Calculated properties

1. O8Si2SnTi (space group Pmmm, No. 47): DFT (PBEsol) calculated energy band gap 1.30 eV
2. yttrium(III) telluride (001) surface (space group Fddd, No. 70), 6.4 Å thick film: HISS calculated energy band gap 2.15 eV
3. AuO3Ra2 (space group Immm, No. 71): hybrid DFT (HSE06) calculated energy band gap 0.00 eV
4. AsClSr2 (11-20) surface (space group R-3m, No. 166), 8.9 Å thick film: hybrid DFT (HSE06) calculated energy band gap 1.56 eV